Computed values

ordered SnSe1.25S0.75, two-dimensional (2D) nanosheet / RPBE+D3 (remark: doubtful) / electron affinity 5.24 eV
Mn2LaGe2 (space group I4/mmm) / MACE-MPA-0 (machine-learned potential) / volume 18.7 Å³ per atom
InGaAl2Se6 (space group R3) / SCAN (remark: doubtful: it includes the strain energy of another functional's geometry) / formation energy -0.68 eV per atom
ordered RuGe0.25Si0.75 (space group R3), substitutional Mn on the Ru site (next to 1 Ge, 6 Ru and 6 Si), with 25% manganese / r2SCAN (remark: doubtful: the moment doesn't fit the electron count, so bands are partly filled on this k-mesh) / net spin moment of the cell 3.35 μB / largest spin moment on one atom 3.036 μB
rammelsbergite (NiAs2), (010) surface, 14.4 Å slab / LDA (remark: doubtful: it includes the strain energy of another functional's geometry) / surface energy 1.29 J/m²
ordered CuTe0.5Se0.5 (space group P-6m2) / LDA (remark: doubtful: it includes the strain energy of another functional's geometry) / formation energy 0.01 eV per atom
hexagonal Y2O3 (space group P-3m1) / HSE06 / calculated widest gap near the Fermi level 5.790 eV / calculated gap between filled and empty levels 5.790 eV; vs experiment: Y2O3 (Ia-3): band gap 5.6 eV (approximate)
Cu, (111) surface, 8.4 Å slab / RPBE / work function 4.59 eV; vs experiment: work function 4.94 eV (fcc, single crystal, (111) face, photoemission)